According to DFT (LDA), K<sub>2</sub>TaNbO<sub>6</sub> in Fm-3m has a calculated band gap of 1.7 eV. Measurements on KTa0.5Nb0.5O3 (alloy) find a band gap of 3.6 eV.
According to PET-OMat-S (machine-learned potential), La<sub>2</sub>ScTiO<sub>6</sub> in P4/mmm (at 4 GPa) has a volume of 13 Å³ per atom.